When a (001) slab of MoTi$_2$Ge$_2$Si$_4$ (thickness: approx. 13 Å, indexing: ordered cell) is calculated with DFT-PBEsol, the cell length a is 4.732 Å, the unit cell dimension b is 8.219 Å, the average nearest-neighbor distance is 2.554 Å and the thickness d from the bottommost to the topmost atom is 11.00 Å.
When the (10-10) facet of Sn$_2$Ca$_6$O (space group P-3m1) (11.9-Å-thick slab) is calculated with HISS, the calculated band-gap energy is 0.6 eV.
When the (010) facet of Mo$_3$Ti (space group Immm) (4.4-Å-thick slab) is calculated with hybrid DFT (HSE06), the work function is 4.5 eV.
When a (101) slab of PdNb (~9 Å thick ({111} of the parent cubic lattice)) is calculated with DFT (LDA), the density of states within about 0.2 eV of the Fermi energy is 0.987 states/eV per atom.
When HfNi (space group P31m) is calculated with DFT-PBEsol, the volume is 15 Å³/atom.
We ran DFT-PBEsol on the (10-11) facet of zeta-V$_4$C$_3$ (10.0-Å-thick slab) and found that its surface energy σ is 3.8 J/m2.
We ran DFT (r2SCAN) on the (110) surface of Ti3Co2Al (space group P4/mmm) (8.0 Å film) (remark: doubtful: it includes the strain energy of another functional's geometry) and found that its surface energy σ is 2.0 J/m2.
When a Sn-for-Ga substitution (site 2 of 3) in Al$_3$Ga$_4$CuLa$_2$ (space group C222) (substitution level 1/12) is calculated with BLYP (remark: doubtful: it includes the strain energy of another functional's geometry), the substitutional energy is 0.9 eV.
We ran OFR2 on MoNb$_5$ (space group P4/mmm) and found that its density of states within about 0.4 eV of the Fermi energy is 1.222 states/eV per atom.
When the (10-11) surface of Mg4Au2Sn (space group R-3m) (11.9 Å film) is calculated with MS-PBEl, the work function is 3.6 eV.
We ran DFT-PBEsol on Cu3ZnF8 (space group Cm) and found that its density of states within about 0.4 eV of the Fermi energy is 0.371 states/eV per atom and its maximum site-projected spin moment is 0.784 μB.
When an O-for-Cl substitution in CoAgRb$_2$Cl$_6$ (space group Fm-3m) (substitution level 1/24) is calculated with DFT-PBEsol, the calculated ε(lowest unoccupied) − ε(highest occupied) is 0.000 eV.
We ran GAM on a Ga-for-Al substitution (15-fold site) in Al$_2$Fe$_3$Si$_3$ (space group P-1) (substitution level 1/8) and found that its substitutional energy is 0.1 eV.
When the (100) facet of MnCaF$_6$ (space group C2/m) (3.9-Å-thick slab) is calculated with optPBE-vdW, the magnetization M is 0.4 μB/atom.
We ran hybrid DFT (HSE06) on ReU$_3$O$_{12}$ (space group Im-3m) and found that its maximum site-projected spin moment is 0.250 μB.
When a Ru-for-Rh substitution in RhLa$_2$As$_2$ (space group P6$_3$/mmc) (substitution level 1/6) is calculated with HSEsol, the density of states within about 0.4 eV of the Fermi energy is 0.307 states/eV per atom.
When the (11-20) facet of AgAuSr (space group P-6m2) (9.4-Å-thick slab) is calculated with DFT (r2SCAN), the calculated band-gap energy is 0.0 eV.
We ran r2SCAN0 on a Cd-for-Zn substitution in Mn$_3$ZnO$_7$ (space group R-3) (substitution level 1/4) (remark: not the ground state) and found that its calculated max. energy gap near E$_F$ is 4.605 eV, its calculated ε(lowest unoccupied) − ε(highest occupied) is 4.605 eV, its total magnetic moment per cell is 36 μB and its maximum site-projected spin moment is 2.769 μB.
We ran r2SCAN+rVV10 on neutral S on the Ni site in Ni$_4$CoFeS$_8$ (space group I-4m2) (28-atom simulation cell, with respect to the elemental phases) and found that its ΔE$_f$ is 3.1 eV.
When In$_8$Mg (space group I4/mmm) is calculated with hybrid DFT (HSE06), the calculated band-gap energy is 0.0 eV.
We ran DFT (r2SCAN) on neutral Cu on the S site (6-fold site) in CuNb$_2$CS$_2$ (space group P3m1) (supercell size: 24 atoms) and found that its density of states within about 0.4 eV of the Fermi energy is 0.287 states/eV per atom.
We ran rMS-RPBEl on Nb$_6$TaC$_3$N$_4$ (space group Cm) and found that its density of states within about 0.4 eV of the Fermi energy is 0.468 states/eV per atom.
When ZnMoZrHf (space group P4mm) is calculated with r2SCAN-L (remark: doubtful: it includes the strain energy of another functional's geometry), the formation energy is -0.2 eV/atom.
We ran TM on a Ti-for-Pt substitution in fluorite-type Al$_2$Pt (substitution level 1/8) and found that its substitutional energy is 4.5 eV.